With rev-vdW-DF2, we obtain for the band of the O-H stretch of OH bonded to Si (one mode per cell) at the reacting site after the step O-SiMe3* + BCl3 → O-BCl2* + SiMe3Cl (earlier: SiMe3(NMe2) binds at O-H and loses NMe2 as HNMe2) on alpha-cristobalite SiO₂ (101) surface carrying 4.9 × 10¹⁴ single silanols/cm² (A_cell = 1.6 nm²) (remark: such values missed their lab check in r2SCAN+rVV10; the product may have lower forms) a harmonic wavenumber of 3676 cm-1.